Cs2Co2O5 (space group C2/m, no. 12)
functional: r2SCAN+U
ρ: 4.97 g/cm^3

CuBeS2 (space group P-4m2, no. 115)
functional: r2SCAN+rVV10
ρ: 3.63 g/cm^3
energy relative to competing phases: 24 meV per atom
cohesive energy of the solid: 4.28 eV per atom
total DOS at the Fermi energy: 0.38 per eV per atom

Ta2W3N4 (space group P63/mmc, no. 194), without spin polarization
functional: r²SCAN
ρ: 16.20 g/cm^3
cohesive energy of the solid: 7.05 eV per atom
total DOS at the Fermi energy: 0.39 per eV per atom

Sm2RhAu (space group Fm-3m, no. 225)
functional: PBE
ρ: 10.79 g/cm^3
energy relative to competing phases: 43 meV per atom
total DOS at the Fermi energy: 0.68 per eV per atom

ZnNiF4 (space group Cmmm)
functional: r2SCAN+U
ρ: 4.88 g/cm^3
energy relative to competing phases: 2 meV per atom

Cr5BeB4 (space group P4/m, no. 83)
functional: r²SCAN
ρ: 6.12 g/cm^3
energy relative to competing phases: 14 meV per atom
cohesive energy of the solid: 4.96 eV per atom
total DOS at the Fermi energy: 0.26 per eV per atom

GeMo2Si3N8 (space group Pm, no. 6)
functional: r²SCAN
ρ: 5.06 g/cm^3

Tl2YBiSe4 (space group C2/c, no. 15)
functional: r2SCAN+rVV10
ρ: 7.30 g/cm^3
energy relative to competing phases: 2 meV per atom
cohesive energy of the solid: 3.85 eV per atom